Calculated properties

PET-OMAD-S (machine-learned potential) gives Ti5ReMo2 (space group Pmm2) an energy of formation of -0.13 eV/atom. r²SCAN+rVV10 predicts that NbMoS<sub>2</sub>Se<sub>2</sub> (space group Pm) has a lattice constant a of 5.752 Å, a lattice constant b of 3.315 Å and a lattice constant c of 12.70 Å. DFT (PBEsol) gives ScPd (space group Cmcm) a density of states within about 0.2 eV of the Fermi level of 0.691 states/eV per atom and a mean Fermi velocity of 4.191 10⁵ m/s. hybrid DFT (HSE06) gives the (110) facet of Hf<sub>5</sub>Te<sub>4</sub> (space group I4/m) (22.5 Å film) a calculated band gap of 0.00 eV. DFT (r2SCAN) predicts that the La<sub>Ru</sub>[0] defect in SrCa<sub>2</sub>LaRu (space group P4/mmm) (30-atom cell, from the pure elements) has a defect formation energy of 1.66 eV. HISS gives a (100) film of Fr2SnI4 (about 12 Å thick (on the ordered crystal's own axes)) a calculated band gap of 2.04 eV. hybrid DFT (HSE06) predicts that the (110) facet of ScRhCoIn (space group F-43m) (11.0 Å film) (remark: doubtful: it includes the strain energy of another functional's geometry) has a surface energy of 1.82 J/m2. hybrid DFT (HSE06) gives the (010) facet of NiV<sub>2</sub>Se<sub>4</sub> (space group C2/m) (6.7 Å film) (remark: doubtful: it includes the strain energy of another functional's geometry) a surface energy of 0.61 J/m2.